Calculated properties

GFN1-xTB (tight binding) predicts that orthorhombic Ti3GeO8 (space group No. 65) ((010) biaxial strain, ε = +1.2%) (remark: doubtful) has a mean electron mass of 1.66 m_e.
DFT (PBEsol) predicts that orthorhombic TiSi2O6 (space group No. 21) (pressurized to 3 GPa) (remark: doubtful) has a mean electron mass of 2.72 m_e.
DFT (PBEsol) predicts that monoclinic Al3InN4 (space group No. 8) (uniaxial strain ε = +0.5% along [001]) has a mean electron mass of 0.24 m_e.
DFT (PBE) predicts that orthorhombic PbCsClI2 (space group No. 47) (pressurized to 2 GPa) (remark: doubtful) has a mean electron mass of 0.81 m_e.
DFT (PBEsol) gives monoclinic TiSiO4 (space group No. 12) (remark: doubtful) a mean electron mass of 4.94 m_e.
WC predicts that a sheet of MnCl2 (on the lattice of MgCl2) has a mean electron mass of 1.30 m_e.
DFT (r2SCAN) predicts that monoclinic ZnCd3Se2Te2 (space group No. 8) (uniaxial strain ε = -2% along [001]) has a mean electron mass of 0.10 m_e.
DFT (PBEsol) predicts that ZnSiO3 (space group Imm2) (+2% biaxial strain in the (010) plane, other dimensions held) has a mean electron mass of 0.30 m_e.
DFT (PBE) gives GaAlAs2 (space group P3m1) a mean electron mass of 0.06 m_e.
revPBE predicts that trigonal MgSiNSb (space group No. 156) (remark: doubtful: the gap is so narrow that the bands may be inverted) has a mean electron mass of 0.28 m_e.
RPBE gives cubic CdRbF3 (space group No. 221) ((110)-plane biaxial strain: -2.25%, cell clamped out of plane) a mean electron mass of 0.44 m_e.
PBE+U predicts that trigonal ZnCdS2 (space group No. 156) ((0001) biaxial strain, ε = +2%) has a mean electron mass of 0.16 m_e.
rev-vdW-DF2 gives W3MoSe6Te2 (space group P3m1) (-0.75% biaxial strain in the (0001) plane) a mean electron mass of 0.51 m_e.
DFT (r2SCAN) gives tetragonal HfSiO4 (space group No. 113) a mean electron mass of 1.60 m_e.
DFT (r2SCAN) gives LiSbOS (space group R3m) a mean electron mass of 0.51 m_e.
DFT-LDA predicts that monoclinic Al2GaInO6 (space group No. 8) (uniaxial strain ε = +1.5% along [001]) has a mean electron mass of 0.30 m_e.
PBE+D3 predicts that MgZnSe2 (space group Cm) has a mean electron mass of 0.14 m_e.
PBE+D3(BJ) gives rhombohedral Cu3KO2 (space group No. 166) a mean electron mass of 1.36 m_e.
r2SCAN+D3(BJ) gives tetragonal AuSbO2 (space group No. 99) a mean electron mass of 0.29 m_e.
LDA (VWN) predicts that tetragonal La2MgO4 (space group No. 139) ((001) biaxial strain, ε = +1.6%) has a mean electron mass of 0.58 m_e.
GLLB-SC gives InAl2N3 (space group Cmc21) (+1% biaxial strain in the (001) plane) a mean electron mass of 0.28 m_e.
DFT (PBE) predicts that laffittite (HgAgAsS3) ((001) biaxial strain, ε = +1%) has a mean electron mass of 0.52 m_e.
TPSS gives tetragonal Al3Ga2N5 (space group No. 119) (pressurized to 6 GPa) a mean electron mass of 0.26 m_e.
PBEsol+D3(BJ)-ATM gives hexagonal GeSiC2 (space group No. 187) (uniaxial strain ε = -0.5% along [0001]) a mean electron mass of 0.35 m_e.